Computed values

## splitting of CCHCCHC* into co-products CCHC* and CHC* on the (0001) face of ruthenium
RPBE//rev-vdW-DF2 results
remark: not checked against measurements
reaction energy for separately adsorbed reactants and products: 0.13 eV

## amorphous SiO2 surface with an OH density of 4.1 nm⁻², reaction O-[C4H12NSi]* + Ti(NMe2)4 → O-Ti(NMe2)3* + [C4H12NSi]NMe2 (Ti(NMe2)4 = tetrakis(dimethylamido)titanium) at a full inhibitor layer of bis(dimethylamino)dimethylsilane (bound by SiMe2(NMe2)2 + H* → SiC4H12N* + C2H7N; 2.1 per nm²), less one molecule per cell,, in-plane cell area 1.45 nm²
rev-vdW-DF2//r2SCAN+rVV10 results
remark: not checked against measurements; one patch of a glass that a learned potential made; the reference layer relaxed to a lower form; the slab has a lower form
ΔE_rxn (separated reactants → adsorbed products): 0.09 eV
reaction energy between isolated reactants and isolated products: -0.15 eV

## bond scission of adsorbed Mo(CH3)Cl2 that gives Mo(CH3)Cl* and Cl* on molybdenum (110)
RPBE//rev-vdW-DF2 results
remark: this method puts whole depositions too far uphill
reaction energy for separately adsorbed reactants and products: -1.09 eV

## reaction Ni(CH2CHCH2)(Cp)* → Ni(CH2CHCH)(Cp)* + H* on Al/Ni-terminated NiAl(110)
rev-vdW-DF2 results
remark: this method puts whole depositions too far uphill
reaction energy for separately adsorbed reactants and products: -0.91 eV

## dissociation of SiClF3* into SiF3* and Cl* on Si-terminated hexagonal MoSi2(10-11)
RPBE//rev-vdW-DF2 results
remark: not checked against measurements
reaction energy for separately adsorbed reactants and products: -0.26 eV

## reaction Co(acac)3* → Co(CH3C(O)CHC(CH2)O)(acac)2* + H* on Al/Co-terminated CoAl(110), acac: acetylacetonate
r2SCAN+rVV10//rev-vdW-DF2 results
remark: this method puts whole depositions too far uphill; close to its periodic image, so may depend on the cell's size; the slab's lower magnetic state isn't used
reaction energy for separately adsorbed reactants and products: -1.25 eV

## hydrogenated amorphous silicon carbon nitride (SiCN:H) with 21 at.% H (model composition Si46N32C26H28), reaction Si-C + NH3 → Si-NH2 + H-C of one molecule with one Si-C bond, at a representative 1.91 Å Si–C bond, with the attacked Si coordinated by 2 N and 2 C, and the leaving C by 4 Si at 98°, 118° and 137° to that bond
PBE0-D3(BJ) on r2SCAN+rVV10 geometries results
remark: the same calculation in r2SCAN+rVV10 missed its lab check on reaction energies; the glass is a bond-switching model; other bonds change too; this glass's gap and easiest reactions may be those of defects
net reaction energy E_rxn (reference: molecule in vacuum and empty glass matrix, negative values favorable): 0.72 eV

## the reaction CCHCHCCHC(C)O* → CCHCHCCHCC* + O* on Rh(211)
r2SCAN+rVV10//rev-vdW-DF2 results
remark: not checked against measurements; the slab's lower magnetic state isn't used
reaction energy for separately adsorbed reactants and products: -0.22 eV

## fragmentation of surface-bound CH3OH into CH3 and OH adsorbates on NiSi(010) (Ni and Si in the terminating layer, unit cell edges b < a < c)
RPBE//rev-vdW-DF2 results
remark: not checked against measurements
reaction energy for separately adsorbed reactants and products: -1.73 eV

## clean Ge(001)-(2×1), reaction P (adatom) + Ge (top layer) → P (top layer) + Ge (adatom) (an adatom's exchange into the top layer), in-plane supercell area 2.56 nm²
HSE06-D3(BJ)//r2SCAN+rVV10 results
remark: not checked against measurements
reaction energy (negative = exothermic): -0.06 eV

## bare copper(111), reaction SiPh(OMe)3 → SiPh(OMe)2* + OMe* (SiPh(OMe)3 = trimethoxy(phenyl)silane), in-plane cell area 1.48 nm²
rev-vdW-DF2//r2SCAN+rVV10 results
remark: not checked against measurements
ΔE_rxn (separated reactants → adsorbed products): -0.11 eV

## clean (100) surface of TiN, reaction MoCl5 → MoCl4* + Cl* at a full inhibitor layer of benzotriazole (bound by benzotriazole → C6H4N3* + ½ H2; 5.0 per nm²), less one molecule per cell,, in-plane cell area 1.78 nm²
rev-vdW-DF2//r2SCAN+rVV10 results
remark: not checked against measurements
ΔE_rxn (separated reactants → adsorbed products): -0.74 eV

## W(110) bearing 0.9 terrace F per nm², etch step *WF3 + *F → WF4(g) (the W is an adatom, and takes F from the terrace), 1.13 nm² slab cell
r2SCAN+rVV10 results
remark: not checked against measurements; a structure isn't fully relaxed
reaction energy to the separated products: 5.16 eV
E_des of the gaseous product: 4.84 eV

## reaction Ir(cod)(Cp)* + H* → Ir(cod)* + CpH* on Ir(211), cod: 1,5-cyclooctadiene
RPBE//rev-vdW-DF2 results
remark: this method puts whole depositions too far uphill
reaction energy for separately adsorbed reactants and products: -3.21 eV

## Si(111), with one H on each top Si atom, etch step (*Si)SiF3 + F2(g) → *SiF + SiF4(g) (F2 breaking the last Si-Si back bond; once the site has reacted with 2 HF), 1.15 nm² cell
r2SCAN+rVV10 results
remark: not checked against measurements
ΔE (separated reactants → separated products): -8.12 eV